CdHgSe2 in P3m1, 3 + 3 superlattice | DFT-PBEsol (remark: doubtful) | mean κ_lat (T = 300 K) 1.314 W/(m K) | lattice thermal conductivity in the c direction at 300 K 1.011 W/(m K) | isotopically pure lattice thermal conductivity κ_pure at 300 K, averaged over x, y and z 1.326 W/(m K)
InGa2AlAs4 in P-42m, tetragonal | PET-MAD-S 1.6 (machine-learned potential) | mean κ_lat (T = 300 K) 21.80 W/(m K) | lattice thermal conductivity perpendicular to the c axis at 300 K 21.57 W/(m K) | lattice thermal conductivity in the c direction at 300 K 22.26 W/(m K) | isotopically pure lattice thermal conductivity κ_pure at 300 K, averaged over x, y and z 22.01 W/(m K)
stannite-type Cu2ZnGeSe4 | DFT-PBEsol (remark: doubtful) | mean κ_lat (T = 300 K) 7.690 W/(m K) | lattice thermal conductivity perpendicular to the c axis at 300 K 7.891 W/(m K) | lattice thermal conductivity in the c direction at 300 K 7.289 W/(m K) | isotopically pure lattice thermal conductivity κ_pure at 300 K, averaged over x, y and z 7.819 W/(m K); vs experimental value: Cu2ZnGeSe4 (phase not stated): thermal conductivity 3.21 W/(m K) (300 K)
MgS2 in Pa-3, +1% biaxial strain in the (001) plane | PET-OMAD-S (machine-learned potential) | mean κ_lat (T = 300 K) 8.966 W/(m K) | isotopically pure lattice thermal conductivity κ_pure at 300 K, averaged over x, y and z 9.135 W/(m K)
InAlPAs in Pmm2, orthorhombic, (001) biaxial strain, ε = +1% | PET-OMAD-S (machine-learned potential) | mean κ_lat (T = 300 K) 21.57 W/(m K) | isotopically pure lattice thermal conductivity κ_pure at 300 K, averaged over x, y and z 21.62 W/(m K)
In4P3Bi in P-43m, cubic | PET-OMat-S+D3(BJ) (machine-learned potential) | mean κ_lat (T = 300 K) 6.790 W/(m K) | isotopically pure lattice thermal conductivity κ_pure at 300 K, averaged over x, y and z 6.804 W/(m K)
NaYS2 in R3m, rhombohedral | PET-OMat-S (machine-learned potential) | mean κ_lat (T = 300 K) 3.247 W/(m K) | lattice thermal conductivity perpendicular to the c axis at 300 K 4.001 W/(m K) | lattice thermal conductivity in the c direction at 300 K 1.739 W/(m K) | isotopically pure lattice thermal conductivity κ_pure at 300 K, averaged over x, y and z 3.253 W/(m K)
Al4P3Sb in Amm2, -2.4% uniaxial strain along [100] | PET-OMAD-S (machine-learned potential) | mean κ_lat (T = 300 K) 26.32 W/(m K) | isotopically pure lattice thermal conductivity κ_pure at 300 K, averaged over x, y and z 26.61 W/(m K)